Computed values

Crystal	Space group	Case	Method	Remark	Result
the reaction Mo(NH)F4* → Mo(NH)F3* + F* on Mo/N-terminated β-Mo2N(001)	-	-	rev-vdW-DF2	this method missed its lab check	activation energy (Ea) relative to the adsorbed reactant state 0.62 eV
β-Si3N4(0001) surface with 6.0 NH2 groups and 6.0 NH groups per nm²	-	etch step (*N)2(*NH)SiF + HF(g) → (*N)2SiF2···*NH2 (HF adding across the Si-N back bond (to *NH); biaxially strained by +2%), 1.56 nm² cell	r2SCAN+rVV10	charges from the smooth valence density	total QTAIM charge of the gas-derived atoms at the transition state -0.26 e; net Bader charge on the atoms originating from the gas, with the products adsorbed -0.36 e
gas-phase dissociation tBuSH → StBu + H	-	parent molecule: tert-butanethiol	r2SCAN-D4//ωB97X-D3(BJ)	not checked against measurements	ΔE_diss(0 K) 3.61 eV
alpha-Al2O3	R-3c	Zr on Al's site, charge +1, atom: Al with 6 O at 1.81 to 2.01 Å, 2.9 Å from the defect	HSE06 ΔSCF on r2SCAN geometries	such values missed their lab check, which had only other elements	Al 2p core-level shift relative to the perfect crystal 0.49 eV
thermal ALD of Al3Ti on Al-terminated Al3Ti(110) from TiCl4, then Al(CH3CH(CH2)CH3)3	-	doses: 10 Pa for 2 s then 100 Pa for 10 s, with 5 s purges	a mean-field microkinetic model on rev-vdW-DF2 (worse than guessing on published processes)	this model missed its lab check; whether it grows is reversed if a metal atom can join or leave the film with one halogen; the cycles deposit an excess of the co-reactant's metal; the co-reactant alone keeps depositing its own metal	net Al GPC at 400 °C 100000 atoms/nm²; net Ti GPC at 400 °C 0.00 atoms/nm²
MgO	-	vanadium-for-magnesium substitution, neutral, 3 unpaired electrons	r2SCAN + T-matrix and Boltzmann transport	this method missed its lab check; leaves out scattering by the defect's spin or reorientation	critical defect density nc for a 10% loss of lattice thermal conductivity (LTC) at 300 K 1e+20 cm⁻³
YAl3N4	Cm, no. 8	hydrogen-for-nitrogen substitution, an ordered alloy, on the 2a site with 2 Al + 2 Y neighbours at a mean 1.99 Å	G0W0 from r2SCAN + r2SCAN relaxation energies	the host's gap may be too narrow; not converged with the cell's size; not checked against measurements	E(2+/+) - E_VBM 2.15 eV; E(+/0) - E_VBM 2.55 eV
bare (001) surface of C54-TiSi2	-	C atom (bonded to 3 H and Ga) of intact adsorbed GaMe3, coverage 0.64 per nm²	RPBE ΔSCF on r2SCAN+rVV10 geometries	not checked against measurements; the thin slab distorts; the surface is metastable, as it has a lower form; at best metastable, as a reacted form is lower	C 1s CLS (ref.: C bonded to 3 H and Ga in GaMe3 gas, WF of adsorbate-free surface added) -2.31 eV
ZnEt2 adsorbed on Ge(100)-(2×1), with one H on each dimer atom	-	coverage 0.78 per nm², intact	rev-vdW-DF2//r2SCAN+rVV10	not checked against measurements; at best metastable, as a reacted form is lower in r2SCAN+rVV10	adsorption energy E_ads (negative = exothermic) -0.46 eV
Ruddlesden-Popper-type Sr3Zr2O7	-	(001) film at +2% biaxial strain, space group Cmc21, the ideal Ruddlesden-Popper cell's axes a ≤ b	DFT-LDA	the same calculation in PBEsol on the r2SCAN+rVV10 structure missed its lab check	optical dielectric constant along the a axis 4.37; high-frequency dielectric constant along b 4.37; high-frequency dielectric constant along c 4.31
Al(acac)I2 adspecies on the (110) surface of Al/Ni-terminated NiAl	-	acac: acetylacetonate	r2SCAN+rVV10//rev-vdW-DF2	the same calculation in rev-vdW-DF2 missed its lab check on binding energies	G_ads (harmonic), 10 Pa, 200 °C 0.26 eV; G_ads (harmonic), 10 Pa, 300 °C 0.60 eV; G_ads (harmonic), 10 Pa, 400 °C 0.94 eV
gas-phase reaction MoCl3(OH)2 → MoCl2(OH)2 + Cl	-	-	PBE0-D3(BJ)	-	reaction enthalpy for bond cleavage at 298 K 242.9 kJ/mol; reaction entropy change at 298 K, 1 bar 140 J/(mol K)
GaN	-	vacancy-silicon pair (Va_N–Si_Ga), net spin 0 μB at charge +2 and 1 μB at charge +1	r2SCAN meta-GGA	the pair isn't bound at some charges	mass-weighted displacement ΔQ between charge states +2 and +1 2.44 amu^½ Å; max. atomic displacement, +2/+1 0.14 Å
AlCpCl adsorbed on Al/Rh-terminated RhAl(110)	-	-	rev-vdW-DF2	this method missed its lab check; some starts fell apart, so it may be short-lived	formation energy taking Al(s), CH4(g), HCl(g) and H2(g) as the reference states 2.17 eV
Co at the symmetric tilt GB in hcp Ru with boundary plane (10-11) and tilt axis [1-210]	-	substituting for Ru, 7.6 solute atoms per nm²	DFT-LDA	the functionals differ on the solute's moment	moment on the Co solute atom 0.00 Bohr magnetons
carbon on oxygen's site with extra hydrogen near the interface of amorphous SiO2 on amorphous InGaZnO4, model 2	-	1.7 Å into the amorphous SiO2 from interface 1	HSE06 hybrid DFT	one site in one model; the passivant doesn't stay bonded at the defect; its depth differs with its charge	net spin moment of the cell at charge +2 1 Bohr magnetons; highest Hirshfeld atomic spin density, on C, q = +2 0.60 Bohr magnetons
amorphous SiO2 with a methylated surface, used as a model of SiOCH, having 2.8 Si-CH3 and 1.4 OH per square nanometer	-	reaction [CHO2]* + Ru(tmm)(CO)3 → [CHO2]Ru(tmm)(CO)2* + CO (Ru(tmm)(CO)3 = tricarbonyl(trimethylenemethane)ruthenium) at a full inhibitor layer of HCOOH (bound by HCOOH + OH* → CHO2* + H2O; 1.4 per nm²), less one molecule per cell,, 1.45 nm² cell	r2SCAN+rVV10	not checked against measurements; from a constrained structure, not a true saddle; one patch of a glass that a learned potential made; the slab may have a lower form	apparent activation energy relative to the separated reactants 1.42 eV; activation energy Ea referenced to the adsorbed state 1.96 eV
the reaction cyclo[CH(SiI3)CHCHCHCH]* → cyclo[CH(SiI2)CHCHCHCH]* + I* on Si-terminated TaSi2(10-12)	-	-	harmonic transition-state theory on r2SCAN+rVV10//rev-vdW-DF2	the same calculation in rev-vdW-DF2 missed its lab check on barriers; the surface itself rearranges	log10(k_rev/s⁻¹) at 300 °C, per site at unit coverages -10.0
CoSi	P2_13, no. 198	randomly placed Ge atoms on Si sites, 12.0 per 100 lattice sites, or 24% of the Si sites	r2SCAN on PBEsol geometries	-	estimated relative weight of Co states in the Fermi-level PDOS 96 %; estimated relative weight of Si states in the Fermi-level PDOS 2 %; estimated relative weight of Ge states in the Fermi-level PDOS 2 %
polar orthorhombic (Pca21) ZrO2 with Mn on 6.25% of the cation sites and compensating vacancies on 3.12% of the O sites	-	stress-free, one quasi-random Zr30Mn2O62 cell, uniform polarization reversal with oxygen crossing the cation planes, through Pbcm	GGA-PBEsol	not checked against measurements	ferroelectric switching barrier 122.4 meV per formula unit; energy of the switched state referenced to the as-built state, dopants staying on the same sites 0.2 meV per formula unit; ½ΔP on switching, c-axis component 64.2 μC/cm2
Pd grown pseudomorphically on clean θ-TaN(0001) with Ta termination	-	-	GGA-PBEsol	the same calculation in r2SCAN+rVV10 missed its lab check on wetting	differential formation energy per atom of monolayer 1, unstrained bulk metal reference (wetting if negative) -1.26 eV; ΔE per atom for adding monolayer 2 from unstrained bulk metal 0.14 eV; ΔE per atom for adding monolayer 3 from unstrained bulk metal 0.24 eV; excess surface energy of the monolayer-covered substrate over the bare substrate, bulk-metal reference -2.71 J m-2; Eb(1 ML) = (E_slab + N E_atom − EML/slab)/N 5.70 eV
reaction CH2FCHF2(g) + e⁻ → CH2FCHF(g) + F⁻(g)	-	parent molecule: 1,1,2-trifluoroethane	CCSD(T)//ωB97X-D3(BJ)	not checked against measurements	minimum energy thermochemically required for the reaction at 0 K 1.73 eV
the aqueous cleavage of the Si-Si bond of SiH-Si under the dimer of a nine-atom cage cut from Si(100) and capped with H (a cluster model of silicon) by F⁻	-	3 further explicit waters, etchant at 1 mol/L, direct path with no adduct	ωB97M-V/C-PCM//B3LYP-D4	this method missed its lab check; the change with temperature is unreliable	decadic logarithm of the Eyring–Polanyi rate per bond in s⁻¹ at 80 °C with etchant at 1 mol dm⁻³ -6.0
bare a-InGaZnO4 surface	-	surface Ga atom (bonded to 3 O, and to Cl of the adsorbate; 1.2 Å below the adsorbate-free surface's top heavy atom) beside intact adsorbed TaCl5, coverage 0.86 per nm²	HSE06 ΔSCF on r2SCAN+rVV10 geometries	its lab check passed, but had no case like this; one small patch, and a learned potential made the glass; partly dissociated, with a bond stretched by over 18%; its calibration, in a metal, may not carry over; a bond of the surface opens	Ga 2p3/2 binding energy (referenced to the vacuum level of the adsorbate-free surface, calibrated to one measured line) 1124.12 eV